Simulation summary

| Crystal | Space group | Case | Theory | Remark | Result |
|---|---|---|---|---|---|
| Mg2AuCu3 | R-3m | (0001)-plane biaxial strain: +0.75% | SevenNet-l3i5 (machine-learned potential) | - | E(ε) − E(0) 0.715 meV/atom; mean in-plane normal stress in the tension-positive convention 0.967 GPa |
| Ba2PbTiO6 | Pmm2 | [100] axis strained uniaxially by -1.2% | PBEsol | - | conduction-band effective mass 0.29 m0 |
| CuPt-ordered InGaSb2 | - | (0001)-plane biaxial strain: -1.6% | PBE+D3(BJ) | without LO-TO splitting | highest phonon wavenumber at q = 0 (without LO–TO splitting) 224 cm⁻¹ |
| Sr3Hg | Fm-3m | - | PBE+D3 | - | mean atomic volume 39.0 Å³ per atom |
| YCr5Fe7 | Imm2 | +2% biaxial strain in (001), no Poisson relaxation | PBEsol | doubtful | E(ε) − E(0) 12.81 meV/atom |
| AlS | - | freestanding sheet | LDA | - | E_vac − E_CBM 3.64 eV |
| PbSn | F-43m | - | MS2 | without LO-TO splitting | highest phonon wavenumber at q = 0 (without LO–TO splitting) 148 cm⁻¹ |
| Mg2Al5 | I4/mmm | - | PBEsol | - | density 2.458 g/cc; avg. NN distance r_NN 2.874 angstrom; unit-cell parameter a 2.926 angstrom; c-axis lattice parameter 28.95 angstrom; mean Mg-site bond distance (CN = 12) 2.971 angstrom |